Simulation summary

DFT-PBEsol predicts that ferroelectric orthorhombic hafnium oxide has a relative total energy (P21/c phase taken as zero) of 21.44 meV per atom.